DFT results

r²SCAN gives the (100) surface of SrPd2Au4 in I4/mmm (10.4 Å film) a surface energy γ of 1.0 J m⁻².
LDA predicts that InAgAu (110) in I4mm, no. 107 (thickness t = 10.1 Å) (remark: doubtful: it includes the strain energy of another functional's geometry) has a surface energy γ of 0.7 J m⁻².
WC gives ZnCa2NAs (010) in P2_1/m, no. 11 (thickness t = 3.8 Å) (remark: doubtful: it includes the strain energy of another functional's geometry) a surface energy γ of 1.0 J m⁻².
LDA predicts that Ag2CaTeSe4 (110) in Imma, no. 74 (thickness t = 14.1 Å) (remark: doubtful: it includes the strain energy of another functional's geometry) has a surface energy γ of 0.5 J m⁻².
HSE06 predicts that the (010) surface of Rh6CuAl5 in Cmmm (18.8 Å film) (remark: doubtful: it includes the strain energy of another functional's geometry) has a surface energy γ of 2.4 J m⁻².
HSE06 predicts that CrWO4 (010) in Cmmm, no. 65 (thickness t = 6.7 Å) (remark: not the ground state; doubtful: it includes the strain energy of another functional's geometry) has a surface energy γ of 0.8 J m⁻².
BEEF-vdW gives Zn2NiSc3 (110) in P4/mmm, no. 123 (thickness t = 4.6 Å) (remark: doubtful: it includes the strain energy of another functional's geometry) a surface energy γ of 1.3 J m⁻².
r²SCAN predicts that AlB2P2As (100) in C2, no. 5 (thickness t = 15.4 Å) has a surface energy γ of 1.3 J m⁻².
r²SCAN predicts that PdMn2Sc3Ge3 (010) in Amm2, no. 38 (thickness t = 5.6 Å) (remark: not the ground state; doubtful) has a surface energy γ of 1.8 J m⁻².
PET-OMAD-S (machine-learned potential) predicts that Nb2CSi (11-20) in P6_3/mmc, no. 194 (thickness t = 8.0 Å) has a surface energy γ of 2.5 J m⁻².
MACE-MPA-0 (machine-learned potential) gives Ba4SbTe2Br (100) in I4/mmm, no. 139 (thickness t = 3.4 Å) a surface energy γ of 0.3 J m⁻².
r²SCAN+SOC gives PdZrGe (010) in P2_1/m, no. 11 (thickness t = 7.9 Å) (remark: doubtful: it includes the strain energy of another functional's geometry) a surface energy γ of 2.1 J m⁻².
HISS gives NiIr2Ge4 (110) in C2/m, no. 12 (thickness t = 10.1 Å) (remark: doubtful: it includes the strain energy of another functional's geometry) a surface energy γ of 1.6 J m⁻².
GGA-PBEsol gives Hf8Si (100) in I4/mmm, no. 139 (thickness t = 9.3 Å) a surface energy γ of 2.0 J m⁻².
HSE06 predicts that Ru2GdB2 (001) in Fddd, no. 70 (thickness t = 7.3 Å) (remark: doubtful: it includes the strain energy of another functional's geometry) has a surface energy γ of 2.3 J m⁻².
GGA-PBEsol gives Al3Ag4 (001) in C2/m, no. 12 (thickness t = 13.0 Å) a surface energy γ of 1.0 J m⁻².
GGA-PBEsol predicts that the (10-10) surface of Ba2NF in R-3m (8.0 Å film) has a surface energy γ of 0.7 J m⁻².
r²SCAN gives AlVO3 (100) in P2_1/m, no. 11 (thickness t = 14.7 Å) (remark: not the ground state) a surface energy γ of 1.6 J m⁻².
HSE06 gives ordered Mg0.4Hg0.2Zn0.4Te (100) in Imm2, no. 44 (thickness t = 6.7 Å) a surface energy γ of 0.3 J m⁻².
r²SCAN gives KClF2 (11-20) in R-3m, no. 166 (thickness t = 10.8 Å) a surface energy γ of 0.2 J m⁻².
r²SCAN predicts that ZrCdF6 (001) in Fm-3m, no. 225 (thickness t = 12.7 Å) has a surface energy γ of 0.3 J m⁻².
HSE06 predicts that the (11-20) surface of Zr3TiAs4 in P3m1 (5.6 Å film) (remark: doubtful: it includes the strain energy of another functional's geometry) has a surface energy γ of 1.5 J m⁻².
HSE06 gives NiTi3 (001) in Cmcm, no. 63 (thickness t = 6.1 Å) (remark: doubtful: it includes the strain energy of another functional's geometry) a surface energy γ of 2.3 J m⁻².
r²SCAN+SOC predicts that ordered TaW0.5Mo1.5N2 (110) in P4mm, no. 99 (thickness t = 8.5 Å) (remark: doubtful: it includes the strain energy of another functional's geometry) has a surface energy γ of 2.2 J m⁻².